Simulation summary

When ZnGeBiAs [I212121] is calculated with r2SCAN+rVV10, the net spin moment is 0.00 μ_B/atom. We ran r2SCAN on F3Rb [P2_12_12_1] and found that its net spin moment is 0.00 μ_B/atom.